Compound & Case & Method & Remark & (+2/+1) charge transition level above the VBM of 4H-SiC [eV] & (+1/-1) charge transition level above the VBM of 4H-SiC [eV] \\
\hline
Si vacancy near the interface of SiO$_{2}$ on the (0001) and (000-1) faces of 4H-SiC & SiO$_{2}$/4H-SiC(0001) (Si face) interface 1, site in the 4H-SiC 3.2 Å from the interface, 4 C neighbours & TASK & one site in one model; the defect moves or rebonds away from this site; the same calculation in HSE06 missed its lab check & 0.89 & 1.16 \\